Crystal & Symmetry & Case & Functional & Result \\
\hline
CoCr2Se4 & C2/m & - & r2SCAN+rVV10 & shear modulus 44 GPa; Young's modulus 110 GPa \\
Nb10C7 & C2/m, #12 & (10-1) surface, slab: large & DFT-r2SCAN & adsorption energy of H by r2SCAN -1.03 eV \\
rock-salt strontium monoxide & Fm-3m, #225 & (100) surface & the study of adsorption in HSE06 (starting from r2SCAN's structures) & adsorption energy of F by HSE06 0.95 eV \\
Hf2CoAl8 & P4/mmm, #123 & - & DFT-r2SCAN & shear modulus 81 GPa; Young's modulus 199 GPa \\
dmitryivanovite (calcium monoaluminate) & - & Zn_Al center & the study of a defect (r2SCAN, against HSE06's band edges, with one trapped carrier's self-interaction removed) & defect's formation energy in mid-gap, under the growth that favours it 1.00 eV \\
SrB2S4 & P21/c, #14 & - & DFT-HSE06 & computed band gap 3.82 eV \\
HfZrRu2 & Fm-3m, #225 & (110) surface & DFT-r2SCAN & work function 4.27 eV \\
Li4GaTiSi2O8(PO4) & Cc, #9 & - & DFT-r2SCAN & magnetic moment 0.00 μB per atom \\
BaZrN2 & P4/nmm, #129 & bands: hse06, direction: fastest, kelvin: 300, field: 100, length: 50 & ensemble Monte Carlo (on r2SCAN's valleys corrected by HSE06) & drift velocity of electrons at 100 kV/cm 1.26 10⁷ cm/s; mean energy of electrons at 100 kV/cm 0.058 eV; mean velocity of electrons over their first 50 nm at 100 kV/cm 1.20 10⁷ cm/s; electron mobility along the field by Monte Carlo 180 cm²/(V s) \\
iridium disulphide & P-3m1, #164 & (0001) surface & DFT-r2SCAN & surface energy 0.07 J/m² \\
Cs4Ca3Cl10 & I4/mmm & - & r2SCAN+rVV10 & shear modulus 12 GPa; Young's modulus 31 GPa \\
Zr3GeO & Cmcm, #63 & face: (0 1 0) & DFT-r2SCAN & surface energy of the lowest termination of (010) 1.58 J/m² \\
ZrCu4Ag & F-43m, #216 & - & RPBE & adsorption energy of H by RPBE -0.369 eV; adsorption energy of CO by RPBE -1.05 eV; adsorption energy of H less that of CO by RPBE 0.68 eV \\
ZnIn2SnO6 & Ibca, #73 & - & r2SCAN+rVV10 & density 6.90 g/cm³; energy above competing phases 27 meV/atom; cohesive energy 4.60 eV/atom \\
MgZn3O4 & Cm, #8 & - & DFT-r2SCAN & electronic permittivity by r2SCAN 3.82 \\
SbAs3Te6 & P21/m, #11 & - & r2SCAN+rVV10 & formation energy -0.01 eV per atom \\